DFT results

Ge3Si (P-6m2), -1% uniaxial strain along [0001] by PET-OMAD-S (machine-learned potential) => lowest zone-center optical phonon frequency (negative if imaginary) 50.48 cm-1